Calculated properties

crystal; space group; method; result
Ba8SrIn4N; I4/m, tetragonal; r²SCAN; K0 19 GPa
KLiSe2; I-42d; r2SCAN+rVV10; "3p orbital population per K atom (occupied states) 6.0; centre of gravity of the occupied K 3p states with respect to the Fermi energy -14.22 eV; 4p orbital population per Se atom (occupied states) 4.8; centre of gravity of the occupied Se 4p states with respect to the Fermi energy -2.49 eV"
Rb3LaCl6; R-3, rhombohedral; r2SCAN+rVV10; volume per atom 36.9 Å^3/atom
W2MoAl; P42/mmc, tetragonal; r²SCAN; "CIE 1976 lightness 81; CIELAB a* -2; b* 2; C* value in CIELAB color space 2"
LiAcNH; P4/nmm, tetragonal; r²SCAN; "hole effective mass in the ab plane 0.43 m_e; hole effective mass along [001] 19 m_e"
Ni(HSeO3)2·4H2O; C2/c; r2SCAN+U+rVV10; "d(log moment)/d(log volume) -0.02; incompressibility K 32.9 GPa"
RbK(N3)2; I422; r²SCAN; volume per atom 17.6 Å^3/atom
Sb16Te3; R-3m, rhombohedral; r2SCAN+rVV10; ρλ along the worst axis 236 ×10⁻¹⁶ Ω m²